4H-SiC [P63mc], B on Si's site next to Mg on Si's site, 4H polytype, charge +1, spin 1, on the quasi-cubic site of Si and the quasi-cubic site of Si, about C1 symmetry, nucleus: B with 4 C at 1.62 to 1.82 Å, part of the defect, 3.62 Å from the atom with the most spin
functional: HSE06
remark: in a test radical the isotropic part was over 25% off the all-electron value
principal ¹¹B hyperfine coupling constant of smallest magnitude: -0.33 MHz
intermediate-magnitude principal value of A(¹¹B): -0.69 MHz
principal ¹¹B hyperfine coupling constant with the largest absolute value: -0.85 MHz
core polarisation term of the ¹¹B isotropic HFCC: -0.02 MHz

h-BN, N<sub>B</sub>–V<sub>B</sub>, at the measured lattice, charge -2, spin 1/2, about C1 symmetry, nucleus: B with 3 N at 1.42 to 1.52 Å, 2.55 Å from the atom with the most spin
functional: HSE06
remark: in a test radical the isotropic part was over 25% off the all-electron value
principal ¹¹B hyperfine coupling constant of smallest magnitude: -0.20 MHz
intermediate-magnitude principal value of A(¹¹B): 2.00 MHz
principal ¹¹B hyperfine coupling constant with the largest absolute value: 4.19 MHz
core polarisation term of the ¹¹B isotropic HFCC: -2.10 MHz

wurtzite GaN [P63mc], Al on Ga's site next to B on Ga's site, charge +1, spin 1/2, about Cs symmetry, nucleus: B with 3 N at 1.53 Å, part of the defect, 2.77 Å from the atom with the most spin
functional: HSE06
remark: in a test radical the isotropic part was over 25% off the all-electron value
principal ¹¹B hyperfine coupling constant of smallest magnitude: -0.62 MHz
intermediate-magnitude principal value of A(¹¹B): -0.68 MHz
principal ¹¹B hyperfine coupling constant with the largest absolute value: 1.38 MHz
core polarisation term of the ¹¹B isotropic HFCC: 0.86 MHz

diamond-cubic Ge [Fd-3m], B on Ge's site next to S on Ge's site, at the measured lattice, charge 0, spin 1/2, about Cs symmetry, nucleus: B with 1 S at 2.01 Å and 3 Ge at 2.13 to 2.18 Å, part of the defect, 4.16 Å from the atom with the most spin
functional: HSE06
remark: in a test radical the isotropic part was over 25% off the all-electron value
principal ¹¹B hyperfine coupling constant of smallest magnitude: 0.85 MHz
intermediate-magnitude principal value of A(¹¹B): -2.14 MHz
principal ¹¹B hyperfine coupling constant with the largest absolute value: -2.32 MHz
core polarisation term of the ¹¹B isotropic HFCC: -0.79 MHz